Calculated properties

rev-vdW-DF2 run on monoclinic InScTe₃ [Cc, #9], Bi-on-Te substitution (Bi_{Te}) (next to 1 In and 2 Sc), substituted fraction x = 1/18 finished: energy of substitution = 1.6 eV
PET-OMat-S (machine-learned potential) run on tetragonal Cu₂NiPt [I4/mmm, #139], Mn-on-Ni substitution (Mn_{Ni}), substituted fraction x = 1/8 finished: energy of substitution = -0.6 eV
r²SCAN+D3(BJ)-ATM run on monoclinic ZrY₂CaAs₄ [P2/m, #10], Se-on-As substitution (Se_{As}) (next to 1 Ca, 3 Y and 2 Zr), substituted fraction x = 1/16 (remark: doubtful: it includes the strain energy of another functional's geometry) finished: energy of substitution = -1.1 eV
r²SCAN run on orthorhombic ordered Mg₀.₂Zn₀.₈O [Immm, #71], Al-on-Zn substitution (Al_{Zn}) (site 1 of 2), substituted fraction x = 1/20 finished: energy of substitution = -2.1 eV
r²SCAN+rVV10 run on tetragonal tin disulfide [I4₁/amd, #141], C-on-S substitution (C_{S}), substituted fraction x = 1/16 finished: energy of substitution = 5.5 eV
HSE run on monoclinic IrCuS₂ [P2₁/m, #11], Sn-on-Ir substitution (Sn_{Ir}), substituted fraction x = 1/8 (remark: doubtful: it includes the strain energy of another functional's geometry) finished: energy of substitution = 1.3 eV
MACE-MPA-0 (machine-learned potential) run on hexagonal Sn₂Ni₄YLa [P6̄m2, #187], Fe-on-Ni substitution (Fe_{Ni}) (next to 1 La, 4 Ni, 3 Sn and 3 Y), substituted fraction x = 1/16 finished: energy of substitution = 1.0 eV
GGA-PBEsol run on orthorhombic Sn₂SiGe₃ [Pmm2, #25], N-on-Ge substitution (N_{Ge}) (next to 2 Ge and 2 Si), substituted fraction x = 1/12 (remark: doubtful) finished: energy of substitution = 1.3 eV
HSE run on trigonal NbTaCAs [P3̄m1, #164], Sn-on-As substitution (Sn_{As}), substituted fraction x = 1/8 finished: energy of substitution = 1.9 eV
GGA-PBEsol run on orthorhombic Hf₄SiN₂ [Cmcm, #63], Al-on-Si substitution (Al_{Si}), substituted fraction x = 1/4 finished: energy of substitution = 1.2 eV
r²SCAN+rVV10 run on Be6NiZn [R-3m], Fe substituting for Be (next to 10 Be, 1 Ni and 3 Zn), 1 in 24 finished: energy of substitution = 0.4 eV
BEEF-vdW run on monoclinic SnZnAg₂STe₃ [Cm, #8], Bi-on-Te substitution (Bi_{Te}) (site 2 of 2), substituted fraction x = 1/12 (remark: doubtful: it includes the strain energy of another functional's geometry) finished: energy of substitution = 0.8 eV
r²SCAN+D3(BJ)-ATM run on tetragonal hafnium germanate [P4/nbm, #125], Y-on-Hf substitution (Y_{Hf}), substituted fraction x = 1/8 (remark: doubtful: it includes the strain energy of another functional's geometry) finished: energy of substitution = 2.2 eV
r²SCAN run on tetragonal ThLa₂CaN₄ [I4/mmm, #139], Ce-on-Th substitution (Ce_{Th}), substituted fraction x = 1/4 finished: energy of substitution = 0.6 eV
r²SCAN+SOC run on monoclinic Al₂InBP₄ [C2, #5], Si-on-B substitution (Si_{B}), substituted fraction x = 1/6 finished: energy of substitution = -0.7 eV
HSE run on Fe5Al [C2/m], Mn substituting for Fe (next to 8 Fe), 1 in 20 (remark: doubtful: it includes the strain energy of another functional's geometry) finished: energy of substitution = 0.8 eV
SevenNet-l3i5 (machine-learned potential) run on rhombohedral CoMn₃V₂Si₂ [R3m, #160], Ni-on-Co substitution (Ni_{Co}), substituted fraction x = 1/4 finished: energy of substitution = 0.4 eV
r²SCAN run on α-TeO2 [P41212], Br substituting for O, 1 in 16 (remark: doubtful) finished: energy of substitution = 3.0 eV
BLYP run on cubic AuBaGe [P2₁3, #198], Cd-on-Au substitution (Cd_{Au}), substituted fraction x = 1/8 (remark: doubtful: it includes the strain energy of another functional's geometry) finished: energy of substitution = 0.6 eV
HSE run on monoclinic Zn₂HgMg₃S₆ [Cm, #8], In-on-Mg substitution (In_{Mg}) (site 2 of 3), substituted fraction x = 1/9 finished: energy of substitution = 3.2 eV
r²SCAN+SOC run on AlZr₃C₂ MAX phase [P6₃/mmc, #194], La-on-Zr substitution (La_{Zr}) (6-fold site), substituted fraction x = 1/24 (remark: doubtful: it includes the strain energy of another functional's geometry) finished: energy of substitution = 4.0 eV
MACE-MPA-0 (machine-learned potential) run on orthorhombic AlCo₈TaTi₂ [Pmm2, #25], vanadium-on-Ti substitution (next to 2 Al, 12 Co and 2 Ti), substituted fraction x = 1/4 finished: energy of substitution = 1.0 eV
r²SCAN run on cubic Zn₇Pd [Fm3̄m, #225], Al-on-Zn substitution (Al_{Zn}) (next to 12 Zn), substituted fraction x = 1/28 (remark: doubtful) finished: energy of substitution = 0.2 eV
PET-OMAD-S (machine-learned potential) run on cubic Cu₂ScMg [Fm3̄m, #225], Cd-on-Mg substitution (Cd_{Mg}), substituted fraction x = 1/8 finished: energy of substitution = -0.1 eV